Calculated properties

Formula, Symmetry, experimental value, Theory, Remark, Result
Pd (palladium), Fm-3m, -, PBEsol, doubtful, average DOS within approximately ±0.4 eV of the Fermi level 1.620 states/eV per atom
MnP-type platinum silicide, -, -, r2SCAN, -, average DOS within approximately ±0.4 eV of the Fermi level 0.219 states/eV per atom
Cu2 Ge2 La1, I4/mmm, -, LDA (VWN), -, average DOS within approximately ±0.4 eV of the Fermi level 0.271 states/eV per atom
Li (lithium), Im-3m, "shear modulus = 4.24 GPa (bcc, 298 K), Young's modulus = 11.5 GPa (bcc), C11 = 13.5 GPa (bcc, 298 K), C12 = 11.44 GPa (bcc, single crystal, 298 K), C44 = 10.8 GPa (bcc, single crystal, 78 K, adiabatic)", PBE+D3(BJ), -, average DOS within approximately ±0.4 eV of the Fermi level 0.472 states/eV per atom; Hill-averaged shear modulus G_H 4.37 GPa; isotropic Young's modulus in the Voigt–Reuss–Hill (VRH) scheme 12.00 GPa; elastic stiffness constant C11 16.44 GPa; elastic stiffness constant C12 15.20 GPa; elastic stiffness constant C44 11.77 GPa